DFT results

NaSrBO3 (C2/m) | PBEsol | mean interatomic distance between strontium and its 17 nearest neighbouring atoms: 2.902 Å